Computed values

According to r2SCAN molecular dynamics, one impact of a neutral 50 eV Kr atom on chlorine-terminated silicon (100) in the 2×1 reconstruction (one Cl at each end of every dimer) (incident along the normal, on a line that passes 1.91 Å from Si 1.2 Å below the top and 0.14 Å from Si 2.5 Å below the top, slab at 0 K, at the moment of the greatest force on the projectile) (remark: one trajectory, not a mean) has a force on the bombarding species of 37.5 eV/Å, a distance between the projectile and the nearest Si atom of 1.63 angstrom and a projectile KE of 23.40 eV.